First-principles data

NbRhCoGa (110) [F$\bar{4}$3m, cubic], 4.3 Å film
functional: GGA-PBEsol
surface formation energy: 1.92 J m⁻²

Sc$_{2}$HfGa (110) [P4/mmm, tetragonal], 4.5 Å film
functional: HSE12s
remark: doubtful: it includes the strain energy of another functional's geometry
surface formation energy: 1.31 J m⁻²

Sc2Rh4ZnSn [R-3m], (10-10) surface, 5.1 Å film
functional: r²SCAN
surface formation energy: 1.91 J m⁻²

Sc$_{2}$S$_{2}$Te (010) [Immm, orthorhombic], 10.1 Å film
functional: r²SCAN
surface formation energy: 0.40 J m⁻²